{"compound": "Sc3In3AlN7", "space_group": "R3m, #160", "system": "Hf dopant on a Sc site (HfSc) (site 1 of 3), 1 of 9 replaced", "method": "r2SCAN+SOC", "calculated largest energy gap near the Fermi level [eV]": 1.364, "calculated energy gap between occupied and unoccupied states [eV]": 0.000}
{"compound": "Y2RuNi", "space_group": "Fm-3m, #225", "system": "(110) slab, 9.5 Å thin film", "method": "optB86b-vdW", "remark": "doubtful: it includes the strain energy of another functional's geometry", "surface energy [J m-2]": 1.58}
{"compound": "TiSiO4", "space_group": "I41/a", "method": "r²SCAN", "remark": "doubtful", "harmonic average of the effective mass of holes over crystal directions [m0]": 1.503}
{"compound": "KAcSeTe", "space_group": "R3m", "method": "PET-OMat-S+D3(BJ) (machine-learned potential)", "c11 [GPa]": 62.21, "c12 [GPa]": 18.27, "c13 [GPa]": 20.29, "c33 [GPa]": 37.94, "c44 [GPa]": 22.67}
{"compound": "BaTiRhP2", "space_group": "I-4m2, #119", "system": "neutral Ti-on-Rh antisite (TiRh), 25-atom simulation cell, with respect to the elemental phases", "method": "OFR2", "remark": "doubtful: it includes the strain energy of another functional's geometry", "formation energy E_f [eV]": 0.02}
{"compound": "Rh2Al3", "space_group": "P-3m1, #164", "system": "(10-10) slab, 10.8 Å thin film", "method": "HISS", "calculated band gap [eV]": 0.00}
{"compound": "YSc2Ag3S6", "space_group": "P31m, #157", "method": "GGA-PBEsol", "harmonic average of the effective mass of holes over crystal directions [m0]": 0.701, "G_Hill [GPa]": 23.49, "E_Hill [GPa]": 63.79, "ω_max(Γ) of the simulation cell [1/cm]": 346.5, "alloy formation enthalpy from the P3m1 parent compounds YAgS2 and ScAgS2 [meV per atom]": 2.271, "Poisson's ratio (Hill)": 0.358}
{"compound": "Nb2W2S5Se3", "space_group": "P1, #1", "method": "rVV10", "average DOS within approximately ±0.4 eV of the Fermi level [states/eV per atom]": 0.413}
{"compound": "Ni2AuIn2", "space_group": "P4/mbm, #127", "system": "(101) slab, 12.0 Å thin film", "method": "r²SCAN", "work function [eV]": 4.39}
{"compound": "Ba3Ag2Au2In2", "space_group": "Cm, #8", "method": "r²SCAN", "volume per atom [Å³/atom]": 29.9}
{"compound": "melilite-type Sr2MnSi2O7", "system": "neutral vacancy on the Si sublattice (VSi), 48-atom host supercell", "method": "r²SCAN", "mean radial shift ⟨Δr⟩ of the defect's first neighbours (negative if inward) [angstrom]": 0.611, "largest displacement of a host atom [angstrom]": 0.792}
{"compound": "CsLiPbSe2", "space_group": "C2/m, #12", "method": "r²SCAN", "m_e* [m0]": 0.46}